Simulation summary

Crystal  Symmetry  Case  Functional  Remark  Result
AlAs  F-43m  In on Al's site at the Al core of the 90° Shockley partial, Burgers vector 1/6⟨112⟩, line along ⟨110⟩, glide plane (111), core structure: glide set, with the double-period reconstruction, one defect per 16.1 Å of line  HSE06 on r²SCAN geometries  the same calculation in r2SCAN missed its lab check in Si  defect–dislocation interaction energy, attraction counted as positive, Fermi energy 0.94 eV above the valence band edge 0.34 eV; defect–dislocation interaction energy, attraction counted as positive, Fermi energy 1.68 eV above the valence band edge 0.30 eV
uncovered (111) face of iridium  -  band of the in-plane vibration of H bonded to three Ir (the lower in wavenumber of 2 such; one mode per cell) at the reacting site after the step Ru(EtCp)2 → C14H17Ru* + H* (Ru(EtCp)2 dissociates at a C-H bond of an ethyl's CH3), 1.0 nm² cell  PBEsol  not checked against measurements; the product may have lower forms  infrared band strength per cell for out-of-plane polarisation 0.0 km/mol
zinc-blende boron nitride  -  interstitial Ag (Agᵢ)  r2SCAN  the guest may have taken a host atom's site; may be far off, from a poor partition  QTAIM charge of the Ag atom with the defect in the +1 charge state 0.67 e; QTAIM charge of the Ag atom with the defect in the -1 charge state 0.54 e
CH₃CH₂OH* → CH₃CH₂O* + H* on Ru(0001) precovered with 2.9 CH₂CHCH₂/nm²  -  1.02 nm² cell  r²SCAN+rVV10//rev-vdW-DF2  the same calculation in rev-vdW-DF2 missed its lab check on clean surfaces' barriers; it binds differently on the clean surface  ΔEa,app (covered − clean), with gas-phase reference states 0.02 eV
amorphous In-Ga-Zn-O (In:Ga:Zn = 1:4:1)  -  O atom (bonded to 1 In, 1 Ga and 1 Zn; 3.70 Å from the defect) at an O vacancy with one H 2.6 Å away (charge -1; as H on metal; the missing O was bonded to 1 In and 2 Ga; the metals nearest to the vacant site are Ga at 1.4 Å, In at 1.9 Å, Ga at 2.1 Å, Zn at 3.1 Å and Ga at 3.4 Å)  r2SCAN  such values missed their lab check; a learned potential made the glass; metals trap two of the electrons, and in HSE06 such forms are almost never as stable as charge +1  C_Q(¹⁷O) 5.47 MHz; EFG asymmetry parameter η 0.37
OH-terminated α-cristobalite SiO₂(101) with 4.9 single Si-OH groups per nm²  -  band of the Si-O stretch of O bonded to Hf and Si (mixed with the Hf-O stretch of O bonded to Hf and Si; one mode per cell) at the reacting site after the step O-HfCl3* + H → O-HfCl2* + HCl (earlier: HfCl4 binds at O-H and loses Cl as HCl), 1.6 nm² cell  PBEsol  such values missed their lab check in r2SCAN+rVV10; the product may have lower forms  harmonic vibrational frequency 1013 cm-1
hexagonal lanthanum oxide  -  Ti-on-La substitution (Ti_La), net spin 1 μB at charge 0 and 0 μB at charge -1, in a metastable form at charge -1  HISS  a lower electronic state was found  mass-weighted structural difference ΔQ = (Σ mi ΔR_i²)^½ between charge states 0 and -1 2.83 amu^½ Å; largest single-atom relaxation between charge states 0 and -1 0.15 Å
atomic Cl adsorbed on Si-terminated tetragonal WSi2(112) precovered with 4.0 N(CH3)2 per nm²  -  1.24 nm² cell  RPBE//rev-vdW-DF2  the same calculation in rev-vdW-DF2 missed its lab check on clean surfaces  adsorption energy ΔE_ads (exothermic negative) -3.11 eV; ΔΔE_ads vs. clean surface (positive = weaker binding) 0.38 eV